DFT results

## Ca9CdO10 in Cmmm
r2SCAN results
self-trapping energy for holes: 0.14 eV
position of the hole polaron level relative to the valence band edge: 0.93 eV

## CsGaOF2 in Pbcm
r2SCAN results
self-trapping energy for holes: 1.10 eV
position of the hole polaron level relative to the valence band edge: 2.64 eV

## Ba6In2O8(O2) in I4/m
r2SCAN results
self-trapping energy for holes: 0.81 eV
position of the hole polaron level relative to the valence band edge: 1.87 eV

## Na7CaSi8O7N9 in P1
r2SCAN+rVV10 results
self-trapping energy for holes: 0.93 eV
position of the hole polaron level relative to the valence band edge: 1.91 eV

## rock-salt barium oxide
r2SCAN results
self-trapping energy for holes: 0.15 eV
position of the hole polaron level relative to the valence band edge: 1.07 eV

## sodium tellurite in P21/c
r2SCAN+rVV10 results
self-trapping energy for holes: 0.26 eV
position of the hole polaron level relative to the valence band edge: 1.24 eV

## LiSr2SiB3O9 in P63/m
r2SCAN results
self-trapping energy for holes: 0.68 eV
position of the hole polaron level relative to the valence band edge: 2.10 eV

## Föppl-structure lithium peroxide
r2SCAN results
self-trapping energy for holes: 0.83 eV
position of the hole polaron level relative to the valence band edge: 2.21 eV

## KNaSb(AsF6)F4 in P1
r2SCAN+rVV10 results
self-trapping energy for holes: 1.70 eV
position of the hole polaron level relative to the valence band edge: 3.45 eV

## zinc hydroxyfluoride in Cmc21
r2SCAN+rVV10 results
self-trapping energy for holes: 0.57 eV
position of the hole polaron level relative to the valence band edge: 1.83 eV

## ordered Cu2Cd0.5Zn0.5GeO4 in P2/c
r2SCAN results
remark: no self-trapped carrier was found
self-trapping energy for holes: 0.00 eV

## InAs3O9 in Cc
r2SCAN results
self-trapping energy for holes: 0.92 eV
position of the hole polaron level relative to the valence band edge: 2.21 eV

## MgSc2O4 in Fd-3m
r2SCAN results
self-trapping energy for holes: 0.45 eV
position of the hole polaron level relative to the valence band edge: 1.68 eV

## Zn4BeS5 in I-4m2
r2SCAN results
remark: no self-trapped carrier was found
self-trapping energy for holes: 0.00 eV

## BeAl2Ge2O8 in I41/acd
r2SCAN results
self-trapping energy for holes: 0.73 eV
position of the hole polaron level relative to the valence band edge: 2.20 eV

## K19BaO(CN2)8F3 in C2
r2SCAN+rVV10 results
self-trapping energy for holes: 1.02 eV
position of the hole polaron level relative to the valence band edge: 2.08 eV

## (CO2)(TeF6)2 in C2/m
r2SCAN+rVV10 results
self-trapping energy for holes: 0.36 eV
position of the hole polaron level relative to the valence band edge: 1.22 eV

## Na2Ba2(O2)3 in C2/m
r2SCAN results
self-trapping energy for holes: 1.08 eV
position of the hole polaron level relative to the valence band edge: 2.54 eV

## orthorhombic yttrium fluoride
r2SCAN results
self-trapping energy for holes: 1.56 eV
position of the hole polaron level relative to the valence band edge: 4.19 eV

## Dy2O2(O2) in C2/m
r2SCAN results
self-trapping energy for holes: 0.81 eV
position of the hole polaron level relative to the valence band edge: 2.11 eV

## LiBa2IO6 in Fm-3m
r2SCAN results
self-trapping energy for holes: 0.54 eV
position of the hole polaron level relative to the valence band edge: 1.93 eV

## Cs2TcO3F3 in P63mc
r2SCAN+rVV10 results
self-trapping energy for holes: 1.06 eV
position of the hole polaron level relative to the valence band edge: 2.56 eV

## Tl2ZnCl4 in Pnma
r2SCAN+rVV10 results
self-trapping energy for holes: 0.79 eV
position of the hole polaron level relative to the valence band edge: 2.17 eV

## Ra3SiO5 in I4/mcm
r2SCAN results
self-trapping energy for holes: 0.48 eV
position of the hole polaron level relative to the valence band edge: 1.23 eV